EAM (force field) predicts that CuAu3Ag6 intermetallic [C2, monoclinic] has a K0 of 126 GPa.
PBEsol predicts that Hf3Ru4Al [Pmmm] has a K0 of 215 GPa.
PET-OMat-S+D3(BJ) (machine-learned potential) predicts that ZnAgPS4 [I-4, tetragonal] has a K0 of 39 GPa.
PBEsol predicts that Hf5Fe4Ga intermetallic [P4/mmm, tetragonal] has a K0 of 167 GPa.
PBEsol predicts that BaRuIrGe2 (barium ruthenium iridium germanide) [I-4m2, tetragonal] has a K0 of 81 GPa.
PBEsol gives Yb3AgHg2Ge3 (ytterbium silver mercury germanide) [Amm2, orthorhombic] a K0 of 73 GPa.
SevenNet-l3i5 (machine-learned potential) predicts that Lu8O8H7F [R3m, rhombohedral] has a K0 of 124 GPa.
PBEsol gives Ba2IrNiZn6 intermetallic [R-3m, rhombohedral] a K0 of 64 GPa.
WC gives MgAgPdZn [Pmmm] a K0 of 111 GPa.
PET-OMat-S (machine-learned potential) predicts that TaWGe (tantalum tungsten germanide) [P-62m, hexagonal] has a K0 of 222 GPa.
PBEsol gives RhCo4 [P-6m2] a K0 of 244 GPa.
PBEsol gives MgZn2P2 [P-3m1] a K0 of 80 GPa.